Simulation summary

We ran PET-OMat-S+D3(BJ) (machine-learned potential) on Ga2AlN3 [P63mc] and found that its energy measured from that of the P3m1 ordering with an unlike-pair fraction of 33% is 0.086 meV/atom. We ran Stillinger-Weber (force field) on Zn3S2Se [P63mc] and found that its energy measured from that of the P3m1 ordering with an unlike-pair fraction of 33% is -0.026 meV/atom. We ran hybrid DFT (HSE06) on MgCd2Se3 [P3m1] (ordered P3m1 structure with 17% unlike-atom pairs) (remark: doubtful: it includes the strain energy of another functional's geometry) and found that its energy measured from that of the P3m1 ordering with an unlike-pair fraction of 33% is -0.232 meV/atom. We ran PET-MAD-S 1.6+D3(BJ) (machine-learned potential) on ordered Hg0.5Zn0.5Te [P3m1] (ordered P3m1 structure with 17% unlike-atom pairs) and found that its energy measured from that of the P3m1 ordering with an unlike-pair fraction of 33% is 0.472 meV/atom. We ran MACE-MPA-0+D3(BJ) (machine-learned potential) on MgZn2O3 [P3m1] (ordered P3m1 structure with 17% unlike-atom pairs) and found that its energy measured from that of the P3m1 ordering with an unlike-pair fraction of 33% is 1.736 meV/atom. We ran SevenNet-0 (machine-learned potential) on MgZnO2 [P3m1] (P3m1 order with 17% unlike pairs) and found that its energy measured from that of the P3m1 ordering with an unlike-pair fraction of 33% is 3.571 meV/atom.